Computed values

With r²SCAN+rVV10, we obtain for KAg2RuBr8 (P-1) an average QTAIM charge of K of 0.84 e, an average QTAIM charge of Ag of 0.58 e, an average QTAIM charge of Ru of 1.05 e and an average QTAIM charge of Br of -0.38 e.
With DFT (r2SCAN), we obtain for TiPd₄Zn₂Sn (P4/mmm, no. 123) a heat of formation of -0.51 eV atom⁻¹.
Calculations on CaPtAuAl5 (Imm2) with DFT (r2SCAN) yield an unscreened intraband plasma energy of 5.15 eV, a minimum unscreened plasma energy over polarizations of 4.90 eV, a position of the lowest plasmon resonance of 15.17 eV, a total solar absorptance of an opaque surface of 40 %, a T_lum (film thickness 10 nm) of 18 % and a hyperbolic bandwidth of 0.00 eV.
Calculations on C₈H₅CrNO₃ (P2₁/c, no. 14) with r²SCAN+rVV10 yield an average QTAIM charge of N of -1.24 e, an average QTAIM charge of H of 0.13 e, an average QTAIM charge of Cr of 1.19 e, an average QTAIM charge of C of 0.39 e and an average QTAIM charge of O of -1.22 e.
With DFT (r2SCAN), we obtain for SrPdAl₃ (I4mm, no. 107) a shear elastic modulus of 38.6 GPa, an elastic modulus of 98.6 GPa, a Poisson's ratio ν of 0.28, a crystal density of 4.37 g/cm^3, a B of 73.3 GPa and a universal anisotropic index of 0.34.
Calculations on Ca₂Co₅Si₄ (Fmmm, no. 69) with DFT (r2SCAN) (remark: metallic, and in good metals electrons carry most of the heat) yield a ratio of bulk modulus to shear modulus of 1.62, a longitudinal speed of sound of 6.60 km/s, a S-wave velocity V_S of 3.84 km/s, a mean acoustic wave velocity of 4.26 km/s, a Debye temperature T_D of 518 K and a κ_ph,min of 1.3 W m⁻¹ K⁻¹.
With r²SCAN+rVV10, we obtain for C4H9Cl3Sn (P21/m) a heat of formation of -0.41 eV atom⁻¹.
Calculations on Li3IrO4 (C2/m) with r²SCAN shifted to the HSE06 gap yield a theoretical offset of the absorption onset above the band gap of 0.04 eV, a direct absorption edge (α = 10 μm⁻¹) of 2.43 eV, a linear absorption coefficient (direct transitions, 589 nm) of 0.00 per μm and a η_max of an ideal 0.5 μm thick solar cell (direct transitions only) of 16.5 %.
Calculations on Sc4PdCu3 (P4/mmm) with DFT (r2SCAN) yield a reflectivity at 450 nm of 27 %, a reflectivity at 550 nm of 39 %, a reflectivity at 633 nm of 50 % and a reflectivity at 650 nm of 52 %.
With DFT (r2SCAN), we obtain for Sc2Au6In (C2/m) a cell volume per atom of 18.6 Å³/atom.
With r²SCAN+rVV10, we obtain for Y₅PtTe₄ (I4/mmm, no. 139) an average Bader volume of Y of 16.9 Å³, an average Bader volume of Pt of 38.1 Å³ and an average Bader volume of Te of 39.4 Å³.
Calculations on Y₂FeRu₃ (R3̄m, no. 166) with DFT (r2SCAN) yield a size of the Ru NMR quadrupolar coupling C_Q of 37.9 MHz and a highest Ru NQR frequency of 10.7 MHz.